First-principles data

* wurtzite GaN, complex of a missing N atom and a substitutional Fe impurity at the Ga site, charge +3, spin 5/2, about C3v symmetry, nucleus: Ga with 4 N at 1.93 to 1.97 Å, 3.29 Å from the atom with the most spin, mean of 6 alike: r²SCAN on HSE06 geometries (remark: the sign means little, as η is near 1) ⁶⁹Ga quadrupole coupling constant 8.91 MHz